Simulation summary

With PBE0, we obtain for monoclinic BiSbSe3 in #11 a computed band gap of 1.42 eV.

With DFT (PBEsol), we obtain for Sr2LaNbO6 in C2/m a volume of 14.9 Å³ per atom.

With DFT-LDA, we obtain for cubic SnInAg in #216 (cell parameters taken from CuInSn) a density of states within about 0.2 eV of the Fermi level of 0.309 states/eV per atom and a mean Fermi velocity of 12.12 10⁵ m/s.

Calculations on trigonal Zn5CdSe4Te2 in #157 ((0001) biaxial strain, ε = +1.6%) with r2SCAN meta-GGA yield a hole mass (harmonic mean over directions) of 0.272 m_e, an energy relative to the unstrained cell of 4.344 meV/atom and a mean in-plane stress, positive in tension of 1.790 GPa.

With BEEF-vdW, we obtain for tetragonal NiSc2Mg in #123 a volume of 19.9 Å³ per atom.

With MACE-MPA-0 (machine-learned potential), we obtain for rhombohedral Mo2Sb3 in #167 a volume of 22.8 Å³ per atom.

Calculations on hexagonal Ni5Sc in #191 ([1-100]–[11-20] shear strain: +4.5%) with CHGNet 0.3.0 (machine-learned potential) yield an energy relative to the unstrained cell of 3.752 meV/atom and a shear stress of 2.198 GPa.

With rev-vdW-DF2, we obtain for monoclinic SnTl2F2Cl4 in #12 a formation energy of -1.55 eV per atom.

Calculations on tetragonal Ag6GeSO8 in #141 ((001) biaxial strain, ε = -0.5%) with r2SCAN meta-GGA yield a strain normal to the (001) plane of 0.613 %.

Calculations on monoclinic Ag2SbAlTe4 in #5 with PET-OMat-S (machine-learned potential) yield a volume of 34.8 Å³ per atom.

Calculations on monoclinic Al7GaP2As6 in #6 (+2% biaxial (100) strain at constant perpendicular cell length) with DFT (PBEsol) yield a mean electron effective mass of 0.15 electron masses.

Calculations on triclinic C2H6N10O2 in #2 ((001) biaxial strain, ε = +1%) with TASK yield a computed smallest direct gap of 4.132 eV.

With GW (G₀W₀@LDA), we obtain for orthorhombic AlInPAs in #25 (+3% strain along [001], no Poisson relaxation) a computed smallest direct gap of 1.211 eV.

With HSE06 hybrid DFT, we obtain for tetragonal In4NiPd in #123 a density of states within about 0.2 eV of the Fermi level of 0.310 states/eV per atom.

Calculations on tetragonal ZnAuAgSiTe4 in #82 with HSE06 hybrid DFT yield a volume of 29.8 Å³ per atom.

Calculations on Li2CdSiSe4 in I-42m with DFT (PBEsol) yield a formation energy of -0.80 eV per atom.